Calculated properties

At the transition-state theory on rev-vdW-DF2 on r2SCAN+rVV10 geometries level, one Kr atom in a-Si2N2O (remark: not checked against measurements; a learned potential made the glass; uncertain by an order of magnitude or more; a real film may be far more permeable) shows a log10 of the permeability in mol/(m s Pa) (dilute gas, 25 °C, median over 5 cells) of -121.8, a log10 of the permeability in mol/(m s Pa) (dilute gas, 200 °C, median over 5 cells) of -82.2, a log10 of the permeability in mol/(m s Pa) (dilute gas, 400 °C, median over 5 cells) of -62.2 and a log10 of the permeability in mol/(m s Pa) (dilute gas, 900 °C, median over 5 cells) of -42.0.
According to G0W0 from r2SCAN + r2SCAN relaxation energies, a Mo interstitial defect in rhombohedral yttrium oxyfluoride (remark: a lower state may be missing; less sure for a partly filled d or f shell; an unsure finite-size correction; the host's gap may be too narrow; not converged with the cell's size; not checked against measurements) has a transition level above valence band (+3/+2) of 2.62 eV.